DFT results

According to DFT-PBEsol, Ga diffusion in fcc Cu along the Σ3 (111) symmetric tilt grain boundary with tilt axis [1-10] (remark: the same calculation in r2SCAN missed its lab check) has an energy of the substitutional Ga above the most stable state of Ga there of 0.00 eV and an energy of the pair of substitutional Ga and a vacancy on Cu sites above the most stable state of Ga there of 1.13 eV.